Calculated properties

crystal & space group & case & theory & result \\
\hline
InZn3PTe3 & R3m & carriers: both & HSE06 hybrid DFT & smallest HSE06-calculated vertical energy difference between the electron band and the next band near the CB edge 1.15 eV; HSE06 minimum same-k energy spacing from the lowest conduction band to the next near the conduction band minimum (up to 5 eV) 1.15 eV; smallest principal hole effective mass (HSE06) 0.27 m_e; largest eigenvalue of the HSE06 hole effective mass tensor 2.71 m_e; hole density-of-states effective mass (HSE06) 0.45 m_e; assured m*_DOS,h (HSE06) 0.45 m_e \\
Cd2SrSb2 & Pnma & - & r2SCAN meta-GGA & shear modulus G 13 GPa; modulus of elasticity in tension 36 GPa \\